aluminum substituting for cobalt at the coincidence interface between Si-terminated CoSi2(111) and Si-terminated 3C-SiC(111), substituting on the most open Co site, one solute atom per 1.10 nm², matched at 9:13 surface cells, rotated by 13.9°, SiC strained by 1.5% and 1.5% by DFT (r2SCAN) (remark: not checked against measurements; an idealized interface, with no sites tried inside the SiC) → solute segregation energy, referenced to a substitutional site in bulk CoSi2 (negative values favour segregation) -0.50 eV
W substituting for Si at the coincidence interface of Si-terminated CoSi2(111) with Ru(0001), one solute atom per 0.86 nm², matched at 7:13 surface cells, rotated by 5.2°, Ru strained by 2% and 2% by DFT (PBEsol) (remark: not checked against measurements; an idealized interface, with no sites tried inside the Ru) → segregation energy at the most stable site, relative to a substitutional site in bulk CoSi2 (negative = favorable segregation) -0.03 eV